Computed values

wurtzite AlN (P63mc), Si on Al's site next to Zn on Al's site, charge +1, C1 symmetry
functional: r²SCAN
mean separation of the defect's silicon atom from 4 neighbouring nitrogen atoms: 1.772 Å
net μ_spin: 1 μ_B